First-principles data

At the VASP (PBEsol with hybrid band edges) level, SnS, doped with 10^18.41 cm⁻³ Na, grown at 490 °C with anion share 1 shows a log10 of the free hole concentration p in cm⁻³ of 19.27, an acceptor ionization energy of 0.00140 eV, a common logarithm of the compensating charge per cubic centimetre of 12.26 and a thermodynamic supersaturation of -0.461 eV.